Computed values

Task: estimate the optB88-vdW//rev-vdW-DF2 result for the H-elimination step cyclo[C(O)CCH2CHCCCH2CH2]* → cyclo[C(O)CCHCHCCCH2CH2]* + H* on an Ir(100) slab (remark: the same calculation in rev-vdW-DF2 missed its lab check).
Answer: activation energy from the adsorbed reactant 0.74 eV

Q: What does RPBE//rev-vdW-DF2 give for the reaction Rh(EtCp)(cod)* → Rh(cyclo[CH2CH2CHCHCH2CHCHCH])(EtCp)* + H* on Rh(211) precovered with 1.1 (EtCp) per nm² (1.78 nm² cell, cod: 1,5-cyclooctadiene) (remark: an adsorbate's ring lies on the surface, and has nearly left its metal; the reactant is unbound in this method, so this means little)?
A: The activation energy from the adsorbed reactant is 1.78 eV.